With harmonic transition-state theory on optB88-vdW//rev-vdW-DF2, we obtain for AlI* dissociation to Al* + I* on O-precovered (6.6 nm⁻²) Al/Co-terminated CoAl(110) (supercell area of 0.91 nm²) (remark: the same calculation in rev-vdW-DF2 missed its lab check on clean surfaces' barriers; any barrier to entering the layer is left out) a base-10 logarithm of the reaction probability per incident gas molecule at 300 °C, if not blocked by the layer of 0.0.

Calculations on the reactant complex of the gas-phase ligand exchange TiCpCl3 + AlH3 → TiHCl3 + AlH2Cp (singlet) with PBE0-D3(BJ)//ωB97X-D3(BJ) (remark: not checked against measurements) yield a H(298 K) − ΣH(free reactants, 298 K) of -96.3 kJ/mol.